Calculated properties

When zinc-blende MoN is calculated with r2SCAN (remark: doubtful: it includes the strain energy of another functional's geometry), the energy relative to the P63mc structure is 374.9 meV/atom.

When monoclinic ordered PbSi₀.₅Ge₁.₅ in Cm is calculated with RPBE, the calculated band gap is 0.00 eV.

When ZnSnO2 in P4mm is calculated with PBE+D3, the calculated band gap is 1.32 eV.

We ran MACE-MPA-0+D3(BJ) (machine-learned potential) on Ce2CdSnO6 in R3 and found that its shear modulus (Hill average) is 28.93 GPa, its Young's modulus (Hill average) is 77.57 GPa, its elastic constant C11 is 179.1 GPa, its elastic constant C12 is 118.0 GPa, its elastic constant C13 is 65.32 GPa and its elastic constant C33 is 60.51 GPa.